Simulation summary

| formula | system | method | minimum nonbonded H(ads)···S(surf) distance [Å] |
|---|---|---|---|
| SiH3(NMe2) adsorbed on a free monolayer of WS2 | coverage 0.72 per nm², intact | r2SCAN+rVV10 | 2.92 |